DFT results

According to ωB97M-V//ωB97X-D3(BJ), gaseous Pt(CO)3(NH3) (name: amminetricarbonylplatinum) has an E(cation, optimized) − E(cation, neutral geometry) of -1.12 eV and an energy change on geometry relaxation after vertical electron attachment to the neutral (anion breaks into loosely associated fragments) of -0.99 eV.